DFT results

| Crystal | Symmetry | System | Functional | Remark | Result | measured |
|---|---|---|---|---|---|---|
| rhombohedral Si₂CGe | #160 | -0.5% uniaxial strain along [0001] | MACE-MPA-0 (machine-learned potential) | - | elastic strain energy 0.113 meV/atom; tension-positive uniaxial stress -0.566 GPa | - |
| trigonal Al₃GaAs₄ | #164 | -2.4% biaxial strain in the (11-20) plane | DFT-PBEsol | - | mean density of states in a window of roughly ±0.2 eV centred on EF 0.283 states/eV per atom; elastic strain energy 8.808 meV/atom; average in-plane normal stress (+ tensile, − compressive) -3.303 GPa | - |
| BeO | P42/mnm | - | PBE0 | - | computed bandgap 9.68 eV | BeO (wurtzite, P63mc): band gap = 10.59 eV |
| InSbSeTe2 | Cm | - | DFT-r2SCAN | doubtful: it includes the strain energy of another functional's geometry | heat of formation -0.29 eV/atom | - |